Computed values

When HfCu2Te3 [C2/m] is calculated with r²SCAN+rVV10, the total magnetic moment per atom is 0.0 μB per atom.